Computed values

| compound | symmetry | system | method | remark | result |
|---|---|---|---|---|---|
| cluster of 5 Mn atoms on Ir(111) | - | energetically preferred 3D or upright adsorption geometry | r²SCAN+rVV10 | - | minimum Mn–Mn distance within the cluster 2.54 Å; distance to the nearest surface Ir atom 2.50 Å; cluster net charge from Bader analysis 2.36 e; ms of the cluster (Hirshfeld, net) 5.0 μB; adhesion energy of the cluster to the support, without cluster relaxation energy (positive = attractive) 12.97 eV |
| CaF₂(111) surface | - | ligand transfer F* + Hacac → acac* + HF, which hands acac to a top Ca atom (originally bonded to 7 F), simulation cell with a 1.52 nm² cross-section parallel to the surface | r²SCAN+rVV10 | this method missed its lab check on barriers; a lower path may exist | activation barrier relative to the adsorbed state 0.74 eV; ETS − E_separated reactants -0.16 eV; backward barrier from the adsorbed product state 0.13 eV; highest overall barrier between any state and a later state, with the desorption step counted 1.44 eV |
| pristine Ru(0001) | - | band of the antisymmetric N-C stretch of CH3 bonded to N (mixed with the rock of CH3 bonded to N; the higher in wavenumber of 2 such; 4 modes per cell) at the reacting site after the step Hf(NMe2)4 → Hf(NMe2)3* + NMe2*, cell covering 1.0 square nanometres | rev-vdW-DF2 | not checked against measurements; the product may have lower forms | infrared band strength per cell for out-of-plane polarisation 5.0 km/mol |
| hydroxylated α-Al2O3(0001), with 15.3 bridging OH per nm² | - | Al atom (bonded to 3 H and N, and to O of the surface) of intact adsorbed AlH3(NEtMe2), coverage 0.73 per nm² | PBEsol ΔSCF on r²SCAN+rVV10 geometries | its lab check passed, but had no case like this | ΔBE(Al 2p3/2) vs. the substrate peak -0.02 eV |
| Al₃InAs₄ | P4̄3m, cubic | Sc incorporated on the In sublattice (ScIn), atomically ordered alloy | DD-RSH-CAM | - | stable dopant charge state q (the only one) 0.00 e |
| reaction Pt(CH3)3Cp(g) + 16 N2O(g) → Pt(s) + 8 CO2(g) + 7 H2(g) + 16 N2(g) | - | - | optB88-vdW//rev-vdW-DF2 | this method missed its lab check, putting depositions too far uphill | electronic energy change of the reaction, ΔE -38.28 eV; reaction free energy ΔG(T = 200 °C, pi = 1 bar for each gas) -49.08 eV; reaction free energy ΔG(T = 300 °C, pi = 1 bar for each gas) -50.93 eV; reaction free energy ΔG(T = 400 °C, pi = 1 bar for each gas) -52.83 eV |
| α-AlF3(01-12) at its sixfold site | - | ligand transfer F* + NbCl5 → Cl* + NbFCl4, which hands Cl to a top Al atom (originally bonded to 6 F), 1.92 nm² cell | ωB97M-V//r²SCAN+rVV10 | r2SCAN+rVV10 missed its lab check on barriers; a higher saddle may lie on the way; a lower path may exist | activation barrier relative to the adsorbed state 1.21 eV; ETS − E_separated reactants -0.61 eV; backward barrier from the adsorbed product state 1.03 eV |
| rearranged form of bare β-Si3N4(0001), after adsorbing 4.0 H per nm² | - | reaction H(g) → H(surface), 1.50 nm² cell | rev-vdW-DF2//r²SCAN+rVV10 | not checked against measurements; its edge-sharing tetrahedra may be unusually reactive | mean reaction energy between zero coverage and this coverage -3.76 eV |
| 4H-SiC | - | complex formed by vanadium incorporated on the Si sublattice and a vacant Si site, hexagonal and quasi-cubic Si sites, net spin 0 μB at charge +1 and 1 μB at charge 0, metastable configuration at charge +1 | HISS | the same atoms are lower as another defect; the spin is unsure; may be a broken-symmetry spin state | configuration-coordinate difference ΔQ between the q = +1 and q = 0 equilibrium geometries 0.78 amu^½ Å; maximum displacement of any atom between the q = +1 and q = 0 geometries 0.12 Å |
| MgZnO2 (Pmc21) with Nb on 6.25% of the Mg sites (1.3×10²¹ cm⁻³) | - | ordered alloy, periodic array of neutral dopants, at the undoped r2SCAN lattice, no spin-orbit coupling | HSE06 on r²SCAN geometries | this method missed its lab check | calculated band gap change of the undoped host at the same electron concentration in a jellium background -0.164 eV; absorption-edge blueshift for the pristine host with as many added electrons and a uniform compensating background 0.994 eV; m*e,opt of the undoped host at matched carrier density with jellium compensation 0.473 m0; Drude plasma frequency of the pristine host with the same electron concentration and a uniform compensating background 1.96 eV |
| the gas-phase ligand exchange Co(CH2CHCH2)(CO)3 + Al(CH3)3 → Co(CH3)(CO)3 + Al(CH2CHCH2)(CH3)2 | - | - | PW6B95-D3(BJ) on a saddle from the learned potential OrbMol-v2 | not checked against measurements; DFT didn't confirm this saddle | zero-point-exclusive TS energy relative to the reactants at infinite separation (S = 0 path, elementary step 1 of 2) 41.2 kJ mol⁻¹ |
| F-covered HfN(100) at a coverage of 4.9 F atoms/nm², starting from the clean surface | - | simulation cell with a 0.81 nm² cross-section parallel to the surface | r²SCAN+rVV10 | from a provisional projection; r2SCAN+rVV10's magnetism here may be an artefact | F-Hf ICOHP (avg.), added F attached to 1 Hf -7.31 eV; mean ICOBI per F–Hf bond, added F with 1 Hf neighbours 0.85 |
| H-terminated Ge(111) (one H per surface Ge atom) | - | etch step (*Ge)SiF3 + HF(g) → *GeH + SiF4(g) (HF breaking the last Si-Ge back bond), computational cell spanning 1.25 nm² in the surface plane | transition-state theory on HSE06-D3(BJ)//r²SCAN+rVV10 with a ωB97M-V cluster correction | r2SCAN+rVV10 missed its lab check on barriers | log₁₀ of the barrier-crossing rate (s⁻¹ per free site) from the gas phase at 25 °C and 1 Torr -20.5; log₁₀ of the barrier-crossing rate (s⁻¹ per free site) from the gas phase at 250 °C and 1 Torr -10.7; log₁₀ of the barrier-crossing rate (s⁻¹ per free site) from the gas phase at 600 °C and 1 Torr -5.3; log10 of the rate constant in s⁻¹ for passage from the adsorbed state through the TS at 25 °C -14.1; log10 of the rate constant in s⁻¹ for passage from the adsorbed state through the TS at 250 °C -3.2 |
| gaseous butanol (BuOH) | - | C atom (bonded to 2 H, O and C), isolated molecule | all-electron r²SCAN ΔSCF on r²SCAN+rVV10 geometries | - | C 1s core-level shift with respect to C bound to 4 H atoms in gaseous CH₄ 1.22 eV |
| Pca2₁ ZrO₂ with Ga on 3.12% and V on 3.12% of the cation sites | - | unstressed, one Zr₃₀GaVO₆₄ SQS, +P to −P along the lowest unconstrained path located, 32 f.u. switched | HSE06 on r²SCAN+rVV10 geometries | - | calculated bandgap (at the transition state) 3.60 eV |
| a-InGaZnO₄ (6.9 OH/nm²) | - | band of the symmetric C-H stretch of CH3 bonded to Al (one mode per cell) at the reacting site after the step O-H* + O-AlMe2* → (O)2AlMe* + CH4 (earlier: AlMe3 monomer binds at O-H and loses Me as CH4), cell covering 1.2 square nanometres | r²SCAN+rVV10 | one small patch, and a learned potential made the glass; the product may have lower forms | average interatomic distance in the bonds that stretch 1.095 Å |
| aqueous germanium–hydrogen bond oxidation in the Ge(SiH₃)(OH)₂–H cluster model of SiGe with H₂O₂ as the oxidant | - | 3 extra explicit H2O, [etchant] = 1 M, multistep oxidation pathway | r²SCAN-D4/SMD//B3LYP-D4 | this method missed its lab check; ωB97M-V's barriers for Ge and SiGe are far above those from measured etch rates | activation free energy at 25 °C (largest rise from the reactants or any earlier minimum) 102.8 kJ mol⁻¹; log₁₀(k_TST/s⁻¹) per bond (25 °C, [etchant] = 1 M) -5.2 |
| polar orthorhombic (Pca21) HfO₂ with Ba on 6.25% of the cation sites and compensating vacancies on 3.12% of the O sites | - | (001) film, -2% biaxial strain, one Hf₃₀Ba₂O₆₂ SQS | r2SCAN | not checked against measurements | ⟨ε^S⟩, static relative permittivity 20.7; low-frequency dielectric constant along the growth direction at constant strain 23.1; average high-frequency dielectric constant ε∞ 4.68; static dielectric tensor component ε11 at fixed strain, with 1 along the long axis a 18.7; low-frequency dielectric constant along [010], clamped cell 20.2; static dielectric tensor component ε33 at fixed strain, with 3 along the polar axis c 23.1 |
| W/o-HfO₂/W stack in short circuit ((001)-oriented Pca2_1 film, (110)-oriented metal) | - | 8 cation planes thick, bcc W strained to fit the film, abrupt single-domain model, polarization counted from cubic fluorite, with 1 O removed for each outermost cation at its top interface, polarized toward the top interface | LDA on r²SCAN+rVV10 geometries | the same calculation in HSE06 missed its lab check | n-type Schottky barrier with polarisation pointing away from the interface 1.31 eV; electron injection barrier at the electrode to which the polarization points 0.53 eV; hole Schottky barrier height with polarization pointing away from the interface 2.94 eV; Schottky barrier for holes ΦBp (P toward the contact) 3.72 eV |
| a single O adatom on W(100) | - | - | transition-state theory on RPBE with r²SCAN+rVV10's prefactor | the same calculation in r2SCAN+rVV10 missed its lab check on barriers | per-path rate constant for hopping in the lowest-barrier direction at 25 °C 23000 s⁻¹; per-path rate constant for hopping in the lowest-barrier direction at 100 °C 1.4e+06 s⁻¹; per-path rate constant for hopping in the lowest-barrier direction at 250 °C 1.4e+08 s⁻¹; per-path rate constant for hopping in the lowest-barrier direction at 400 °C 1.8e+09 s⁻¹ |
| tin-doped o-HfO₂ (Pbcn), dopant content 6.25% of cation sites | - | film constrained in plane to the (001) net of the polar phase, biaxially strained by -2%, own lowest-energy orientation, alloy modeled by one Hf₃₀Sn₂O₆₄ SQS | r²SCAN+rVV10 | not checked against measurements | relative energy with respect to the ferroelectric Pca2_1 film 5.4 meV per formula unit |
| an O vacancy with added S near the interface of amorphous Al2O3 on amorphous InGaZnO4 | - | 0.6 Å into the amorphous Al2O3 from interface 1 | HSE06 | one site in one model; shallow levels aren't counted; the passivant doesn't stay bonded at the defect; includes a wider rearrangement of the stack; a more oxidized form may be more stable; its depth differs with its charge | equilibrium trap charge state with EF at Ev of a-InGaZnO₄ 6 e |
| TiB₂ | P6/mmm, hexagonal | Be incorporated on the B sublattice (BeB), chemical potentials bounded by the elemental phases or spontaneous vacancy formation, competing compounds not considered | PBEsol on r²SCAN geometries | not checked against measurements; may not be converged with the cell's size | solution energy of Be under Ti-rich conditions, relative to bulk Be -0.29 eV; solution energy of Be under B-rich conditions, relative to bulk Be 1.40 eV |
| polar orthorhombic (space group No. 29) Hf₀.₅Zr₀.₅O₂ with La on 6.25% of cation sites, compensating V_O on 1.56% and uncompensated V_O on 3.12% of O sites | - | unstressed, one Hf₁₅Zr₁₅La₂O₆₁ SQS, uniform polarization inversion, SA-type oxygen displacement across the cation planes, Pbcm structure on the path | r²SCAN+rVV10 | this method missed its lab check; real films switch at far lower fields | ideal coercive field from the steepest point of the switching energy profile, forward 16.1 MV/cm; intrinsic coercive field from the maximum slope of the switching path, backward 14.6 MV/cm |